{"formula": "(11-20) Ir3Si2 surface", "sg": "P-3m1", "case": "7.9 Å thick", "xc": "HSE12", "calculated E_gap [eV]": 0.00}
{"formula": "TiNi2Cu", "sg": "Pmmn", "case": "(100) surface, 6.3 Å film", "xc": "AM05", "calculated E_gap [eV]": 0.00}